## orthorhombic Ni3PtSi4 (Cmc2_1), +1.6% uniaxial strain along [010]
rSCAN results
N(E) within ~0.4 eV of E_F: 0.287 states/eV per atom
E(ε) − E(0): 1.924 meV atom⁻¹
σ_uniaxial (tensile > 0): 3.167 GPa

## trigonal Nb2TaVN4 (P3m1), P3m1 order with 9% unlike pairs
WC results
N(E) within ~0.4 eV of E_F: 0.179 states/eV per atom

## trigonal Zr2TiY (P3m1)
PBEsol results
N(E) within ~0.4 eV of E_F: 1.335 states/eV per atom

## hexagonal TaC (P6_3mc)
r2SCAN results
N(E) within ~0.4 eV of E_F: 0.382 states/eV per atom

## cubic InNiAuMn (P-43m)
PBEsol results
N(E) within ~0.4 eV of E_F: 0.481 states/eV per atom
DOS spin polarization near E_F: -8.14 %
largest on-site spin moment: 3.615 μB
energy relative to the F-43m ordering: 2.895 meV atom⁻¹

## trigonal HfWAl2N4 (P3m1)
PBE results
N(E) within ~0.4 eV of E_F: 0.247 states/eV per atom

## trigonal Ga2AsI (P3m1), on the lattice of Ga2PI
rev-vdW-DF2 results
remark: doubtful
N(E) within ~0.4 eV of E_F: 0.212 states/eV per atom

## hexagonal Hf5Si3 (P6_3/mcm), on the lattice of Ti5Si3
LDA results
N(E) within ~0.4 eV of E_F: 0.376 states/eV per atom